DFT results

crystal  symmetry  case  theory  formation energy of a surface O vacancy [eV]
HfSi2O6  C2/c, #15  element: O, face: (1 0 0)  r2SCAN  5.72
K2NiO2  I4/mmm  -  r2SCAN+U  4.49
Ruddlesden-Popper Ca3Ti2O7  -  -  r2SCAN  5.72
Ba2CuScO4  P4/mmm  element: O, face: (1 0 1)  r2SCAN  4.35
Ca2HfO4  Pbam  -  r2SCAN  6.27